{"compound": "Li6AsO5I", "space_group": "F-43m", "method": "DFT-LDA", "conduction-band effective mass [mₑ]": 0.52}
{"compound": "CdGaAsS", "space_group": "R3m", "method": "DFT (PBEsol)", "conduction-band effective mass [mₑ]": 0.04}
{"compound": "K3AuO2", "space_group": "Ibam", "method": "DFT (PBEsol)", "conduction-band effective mass [mₑ]": 1.07}
{"compound": "BeZnS2", "space_group": "P3m1", "method": "DFT-LDA", "conduction-band effective mass [mₑ]": 0.23}
{"compound": "Pb7S2Se2Te3", "space_group": "R-3m", "method": "r2SCAN meta-GGA", "remark": "doubtful", "conduction-band effective mass [mₑ]": 0.16}
{"compound": "CaMgS2", "space_group": "P4/mmm", "method": "DFT-LDA", "conduction-band effective mass [mₑ]": 0.33}
{"compound": "SnHf2SiO8", "space_group": "Cmmm", "method": "r2SCAN meta-GGA", "conduction-band effective mass [mₑ]": 0.42}
{"compound": "NaTaF6", "space_group": "Fm-3m", "method": "r2SCAN meta-GGA", "remark": "doubtful", "conduction-band effective mass [mₑ]": 7.57}
{"compound": "Mg2Hg2Te3Se", "space_group": "Cm", "method": "DFT (PBEsol)", "conduction-band effective mass [mₑ]": 0.07}
{"compound": "K2Mg2PAs", "space_group": "P4mm", "method": "mBEEF", "conduction-band effective mass [mₑ]": 0.23}
{"compound": "Cs3Rb3Zn2HgTe3", "space_group": "Imm2", "method": "r2SCAN meta-GGA", "remark": "doubtful", "conduction-band effective mass [mₑ]": 0.38}
{"compound": "ScAlO3", "space_group": "R3c", "method": "DFT (PBEsol)", "conduction-band effective mass [mₑ]": 2.66}